Simulation summary

Crystal, Symmetry, Functional, Formation energy [eV per atom]
LaAuSn, P6_3/mmc, r²SCAN+rVV10, -0.96
Zn2Ge2Bi3As, C2, SG4, 0.15